Calculated properties

We ran RPBE molecular dynamics on one impact of a neutral 25 eV Br atom on clean (100) surface of silicon with buckled dimers in a p(2×2) arrangement (impacting along the normal, in-plane distances 1.79 Å from the uppermost Si and 0.84 Å from an Si 1.4 Å below the top, at 0 K) (remark: not checked against measurements; one trajectory, not a mean) and found that its relaxed bromine depth below the host's highest atom, negative above it, for the atom that stays is -1.4 Å, its number of bonds of the slab remaining broken among retained atoms, after relaxation is 4 and its bond formation count in the slab between the remaining atoms, after relaxing is 7.